Calculated properties

C17H11IN6 (#9) / r2SCAN+rVV10 shifted to the HSE06 gap / refractive index along the b axis at 589 nm: 2.09 / n(589 nm) at 28° from c: 2.14 / 589 nm refractive index along an indicatrix axis inclined at 51° to a: 2.38
Li5AlS4 (#11) / r2SCAN shifted to the HSE06 gap / n(589 nm) at 3° from c: 2.07 / refractive index along the b axis at 589 nm: 2.07 / refractive index nearly perpendicular to (100) at a wavelength of 589 nm: 2.11
C3H6N2O4 (#14) / r2SCAN+rVV10 shifted to the HSE06 gap / refractive index along the b axis at 589 nm: 1.47 / 589 nm refractive index along an indicatrix axis inclined at 15° to a: 1.71 / n(589 nm) at 29° from c: 1.75
Sr7H12At2 (P-6) / r2SCAN shifted to the HSE06 gap + SOC / refractive index at 589 nm (E ⊥ c): 2.14 / n (E ∥ c, λ = 589 nm): 2.10
CsSr4(BO3)3 (#40) / r2SCAN shifted to the HSE06 gap / n_a(589 nm): 1.75 / refractive index along the b axis at 589 nm: 1.74 / n (E ∥ c, λ = 589 nm): 1.76
CH5N3 (P212121) / r2SCAN+rVV10 shifted to the HSE06 gap / n_a(589 nm): 1.75 / refractive index along the b axis at 589 nm: 1.75 / n (E ∥ c, λ = 589 nm): 1.56
CsLiCeBr5 (#15) / r2SCAN+U shifted to the HSE06 gap / n(589 nm) at 9° from c: 1.61 / refractive index nearly perpendicular to (100) at a wavelength of 589 nm: 1.62 / refractive index along the b axis at 589 nm: 1.63
C2H8Cl2N4O2Zn (#2) / r2SCAN+rVV10 shifted to the HSE06 gap / n(589 nm) at 29° from c: 1.61 / refractive index at 589 nm for light polarized at 28° to b: 1.64 / 589 nm refractive index along an indicatrix axis inclined at 37° to a: 1.68
ScWReO8 (P3m1) / r2SCAN+rVV10 shifted to the HSE06 gap / refractive index at 589 nm (E ⊥ c): 1.97 / n (E ∥ c, λ = 589 nm): 2.00
C5H6O2 (P212121) / r2SCAN+rVV10 shifted to the HSE06 gap / n_a(589 nm): 1.68 / refractive index along the b axis at 589 nm: 1.91 / n (E ∥ c, λ = 589 nm): 1.75
CsTlMoCl6 (#149) / r2SCAN+U+rVV10 shifted to the HSE06 gap / refractive index at 589 nm (E ⊥ c): 1.90 / n (E ∥ c, λ = 589 nm): 1.91
SrCO3 (strontium carbonate) (#11) / r2SCAN shifted to the HSE06 gap / n(589 nm) at 21° from c: 1.51 / refractive index along the b axis at 589 nm: 1.69 / 589 nm refractive index along an indicatrix axis inclined at 39° to a: 1.70; vs measured: SrCO3 (aragonite type, Pnma): refractive index 1.62 (average over the principal directions)
C12H21F2NO3S (#4) / r2SCAN+rVV10 shifted to the HSE06 gap / n(589 nm) at 36° from c: 1.56 / refractive index along the b axis at 589 nm: 1.61 / 589 nm refractive index along an indicatrix axis inclined at 12° to a: 1.62
NbOCl2 (niobium oxydichloride) (#5) / r2SCAN+rVV10 shifted to the HSE06 gap / refractive index n at 589 nm for polarisation normal to (100): 2.11 / refractive index along the b axis at 589 nm: 2.38 / n (E ∥ c, λ = 589 nm): 2.84
BaScF5 (#15) / r2SCAN shifted to the HSE06 gap / n_a(589 nm): 1.57 / n (E ∥ c, λ = 589 nm): 1.58 / refractive index along the b axis at 589 nm: 1.60
Ca3CuIrO6 (C2/c) / r2SCAN shifted to the HSE06 gap / refractive index along the b axis at 589 nm: 1.96 / n(589 nm) at 45° from c: 2.25 / 589 nm refractive index along an indicatrix axis inclined at 45° to a: 3.06
SrCuScSe3 (#63) / r2SCAN shifted to the HSE06 gap / n_a(589 nm): 3.03 / refractive index along the b axis at 589 nm: 2.91 / n (E ∥ c, λ = 589 nm): 3.10
PdN2O2 (#166) / r2SCAN+rVV10 shifted to the HSE06 gap / refractive index at 589 nm (E ⊥ c): 2.61 / n (E ∥ c, λ = 589 nm): 2.09
CaZnAsCl (#166) / r2SCAN+rVV10 shifted to the HSE06 gap / refractive index at 589 nm (E ⊥ c): 2.90 / n (E ∥ c, λ = 589 nm): 2.64
KC3O5N4H (P-1) / r2SCAN shifted to the HSE06 gap / n(589 nm) at 27° from c: 1.57 / refractive index at 589 nm for light polarized at 39° to b: 1.91 / 589 nm refractive index along an indicatrix axis inclined at 52° to a: 2.00
La2Hf2O7 (P21) / r2SCAN shifted to the HSE06 gap / n(589 nm, E ⊥ ab): 2.03 / n_a(589 nm): 2.05 / refractive index along the b axis at 589 nm: 2.08
Ca2TeAt2 (#164) / r2SCAN shifted to the HSE06 gap + SOC / refractive index at 589 nm (E ⊥ c): 2.40 / n (E ∥ c, λ = 589 nm): 2.38
ZnSeO3 (zinc selenite) (#12) / r2SCAN+rVV10 shifted to the HSE06 gap / RI at 589 nm (close to the ab-plane normal): 1.79 / refractive index along the b axis at 589 nm: 1.98 / 589 nm refractive index along an indicatrix axis inclined at 6° to a: 2.01
MgMnHfSe4 (Imma) / r2SCAN shifted to the HSE06 gap / n_a(589 nm): 2.93 / refractive index along the b axis at 589 nm: 3.20 / n (E ∥ c, λ = 589 nm): 3.25